First-principles data

| formula | symmetry | system | theory | remark | result | lab value |
|---|---|---|---|---|---|---|
| intermetallic CaZn11 | Pm-3m, No. 221 | - | r²SCAN | - | net magnetic moment 0.0 μB/atom | - |
| alpha-quartz GeO2 | P3121 | - | r2SCAN+U+rVV10 | - | formation energy -1.8 eV/atom | formation enthalpy = -551 kJ/mol (hexagonal, 298 K) |
| intermetallic Zr3NbNi2 | Fd-3m, No. 227 | - | r²SCAN | - | density 7.51 g/cm³; energy above competing phases 102 meV/atom; cohesive energy 5.67 eV/atom; states at Fermi level 1.10 per eV per atom | - |
| HfRu2Se6 (hafnium ruthenium selenide) | Pm, No. 6 | - | r2SCAN+rVV10 | - | density 7.75 g/cm³; energy above competing phases 50 meV/atom; cohesive energy 4.86 eV/atom; states at Fermi level 0.03 per eV per atom | - |
| Co2ZnGe (cobalt zinc germanide) | P-6m2, No. 187 | - | r²SCAN | - | shear modulus 74 GPa; Young's modulus 190 GPa | - |
| MgBeTe2 (magnesium beryllium telluride) | I-42d, No. 122 | - | HSE06 | - | calculated band gap 2.9 eV | - |
| magnesium polonide (MgPo) | P63mc, No. 186 | type: NiAs | the relaxation of a second structure type (r2SCAN) | - | calculated functional's gap in the NiAs-type form 0.93 eV | - |
| Al1 Mg1 Sc1 Se5 Zn1 | R3m, No. 160 | - | HSE06, on optB86b-vdW's cells | - | change in the HSE06 band gap for 1% of stretch in the plane 86 meV | - |
| Fe1 H1 Mn1 O3 | Pna21, No. 33 | - | r2SCAN+U+rVV10 | - | density 4.46 g/cm³ | - |
| Ti2Co12P7 | P-6 | - | r²SCAN | - | formation energy -0.7 eV/atom | - |
| CsFeTe2 (cesium iron telluride) | I-4m2, No. 119 | - | r2SCAN+rVV10 | - | bulk modulus 28 GPa | - |
| Au4ZrO4 (gold zirconium oxide) | P1, No. 1 | - | r²SCAN | - | density 12.14 g/cm³; energy above competing phases 55 meV/atom; cohesive energy 4.66 eV/atom; states at Fermi level 0.14 per eV per atom | - |
| F3 Hg3 O2 Tl1 | P63mc, No. 186 | (11-20) surface plane | r2SCAN+rVV10 | - | ionization energy 6.1 eV | - |
| Ba1 La1 N1 O5 Tc2 | P4/mmm, No. 123 | - | HSE06 | - | calculated least direct gap 2.28 eV; density 7.37 g/cm³ | - |
| InI | Cmcm | - | HSEsol | - | net magnetic moment 0.0 μB/atom | - |
| Br3 C1 Cs4 N1 | R3m, No. 160 | - | HSE06 | - | calculated band gap 5.8 eV | - |
| K4CuSb3 (potassium copper antimonide) | P21, No. 4 | - | r²SCAN | - | volume 37 Å³/atom | - |
| Al2(N3)3N | R-3m | - | G0W0 from HSE06 | - | least direct gap by G0W0 from HSE06 5.23 eV; excess of the least direct gap over the band gap by G0W0 from HSE06 0.00 eV | - |
| Fe3Ga5O12 (iron gallium oxide) | P-6m2, No. 187 | - | r²SCAN | - | volume 10 Å³/atom | - |
| Ag1 Ga1 O5 Si1 | P2, No. 3 | - | r²SCAN | the magnetic order is undecided | largest atomic moment 0.56 μB; magnetisation 0.03 T | - |
| O6 Re1 Si2 | P-31m, No. 162 | - | r²SCAN | - | bulk modulus 296 GPa | - |
| TaGa2Ge2 | Pmma | - | r²SCAN | - | calculated band gap 0.0 eV | - |
| MoSi3 | I4/mmm | - | r²SCAN | - | volume 14 Å³/atom | - |
| intermetallic Mn2Ir | Cmmm, No. 65 | (131) surface plane | r²SCAN | - | surface energy 2.1 J/m2 | - |
| SrMg3In | P4/nmm | - | r²SCAN | - | volume 28 Å³/atom | - |
| praseodymium(III) hydride (PrH3) | Pmmn, No. 59 | - | r²SCAN | - | density 5.70 g/cm³ | PrH3 (amorphous): density = 5.5 g/cm³ |
| Mg2Cr2S5 (magnesium chromium sulfide) | Pmm2, No. 25 | - | r2SCAN+rVV10 | the magnetic order is undecided | largest atomic moment 2.79 μB; magnetisation 0.42 T; lead of parallel spins over the best other order 0.0 meV per magnetic atom | - |
| ZrTi2Cr3Ge3 | Amm2 | - | r²SCAN | - | volume 16 Å³/atom | - |
| CoFe3Rh2O9 (cobalt iron rhodium oxide) | P63/mcm, No. 193 | - | r2SCAN+U | - | formation energy -1.3 eV/atom | - |
| intermetallic VCrAl | I4mm, No. 107 | - | r²SCAN | - | net magnetic moment 0.0 μB/atom | - |
| brunogeierite (iron(II) orthogermanate) | - | - | r2SCAN+U | - | bulk modulus 186 GPa | bulk modulus = 196 GPa |
| Ag1 B1 F5 | P4/n, No. 85 | - | HSE06 | - | calculated band gap 2.9 eV | - |